DFT results

r²SCAN run on substitutional In impurity (Al or Ga site) at the AlAs/GaAs(001) interface, 1.56 × 10¹⁴ atoms per square centimeter finished: E_seg (relative to bulk GaAs) = -0.05 eV, E_seg (relative to bulk AlAs) = 0.01 eV, energy change on moving the impurity from the interior of GaAs to the interior of AlAs = -0.07 eV, change in the band offsets of AlAs relative to GaAs = 0.01 eV